- ordered Mg₀.₅Hg₀.₅Te₀.₂₅Se₀.₇₅ in Cm, monoclinic: DFT-r2SCAN largest normal-mode wavenumber at the simulation cell's Brillouin-zone center 287.4 1/cm, energy relative to the composition-weighted average of MgHgSe₂ and MgHgTe₂ in their Cm forms 10.93 meV per atom
- ordered LaNiAs₀.₅Sb₀.₅ in Amm2, orthorhombic: MACE-MPA-0 (machine-learned potential) largest normal-mode wavenumber at the simulation cell's Brillouin-zone center 234.5 1/cm